{"formula": "N on O's site near the interface of amorphous SiO2 on amorphous InGaZnO4", "case": "6.3 Å into the amorphous InGaZnO4 from interface 2", "xc": "TASK", "remark": "one site in one model; a metastable level in HSE06; the glass itself may hold the carrier; includes a wider rearrangement of the stack; an unsure charge correction; its depth differs with its charge; the same calculation in HSE06 missed its lab check", "Fermi level above the amorphous InGaZnO₄ VBM at which charge states +4 and +3 have equal formation energy [eV]": 0.70}
{"formula": "oxygen interstitial close to the amorphous Al₂O₃/amorphous InGaZnO₄ interface", "case": "defect 3.0 Å deep in amorphous InGaZnO₄ from interface 2, attached to 1 In, 1 O and 1 Zn when its charge is 0, to 1 Al, 2 In and 1 Zn when it is -2", "xc": "TASK", "remark": "one site in one model; a metastable level in HSE06; the glass itself may hold the carrier; not converged with the cell's size; its depth differs with its charge; the same calculation in HSE06 missed its lab check", "Fermi level above the amorphous InGaZnO₄ VBM at which charge states 0 and -1 have equal formation energy [eV]": 0.28}
{"formula": "a Ga vacancy with added H near the interface of amorphous HfO2 on amorphous InGaZnO4", "case": "1.0 Å into the amorphous InGaZnO4 from interface 1", "xc": "HISS", "remark": "one site in one model; a metastable level in HSE06; includes a wider rearrangement of the stack; an unsure charge correction; the same calculation in HSE06 missed its lab check", "Fermi level above the amorphous InGaZnO₄ VBM at which charge states +3 and +2 have equal formation energy [eV]": 2.36}